Simulation summary

YPtZn₂Al (Imm2); r2SCAN; unscreened intraband plasma energy: 5.99 eV; lowest principal unscreened plasma frequency: 5.46 eV; lowest bulk plasmon energy: 13.71 eV; −ε1/ε2 at 633 nm: 1.1; percentage of solar radiation absorbed by an opaque slab: 32 %; luminous transmittance T_lum for a 10 nm thin film: 39 %
ZnGaSn (F4̄3m); r2SCAN; cell volume per atom: 21.4 Å^3/atom
Mg₄AgGa₃ (Pmma); r2SCAN (remark: elastically unstable); density: 4.67 g/cm^3
Pd₁₂Zn₃In (P4/mmm); r2SCAN; plasma frequency ωp: 4.86 eV; Fermi velocity vF (rms): 3.79 ×10⁵ m/s; product of electrical resistivity ρ and carrier mean free path λ: 9.92 ×10⁻¹⁶ Ω m²; smallest principal plasma frequency: 4.31 eV; largest principal value of ωp: 5.11 eV; resistivity–mean free path product along the best axis: 9.07 ×10⁻¹⁶ Ω m²
BaSn2O3 (Imma); r2SCAN; E_f: -1.96 eV atom⁻¹
CaY2Ga9 (P4/mmm); r2SCAN; K0: 64 GPa
FePd₂ (I4/mmm); r2SCAN; perceptual lightness L*: 82; a*: -1; b* value: 0.00; metric chroma C*ab: 1
Tl3AgU2S6 (C2/m); r2SCAN+rVV10; Tl 6s electron count per atom (filled states): 1.9; occupied Tl 6s band center relative to the Fermi level: -5.23 eV; Tl 6p electron count per atom (filled states): 0.9; Ag 4d electron count per atom (filled states): 9.9; occupied Ag 4d band center relative to the Fermi level: -3.91 eV; U 6d electron count per atom (filled states): 2.4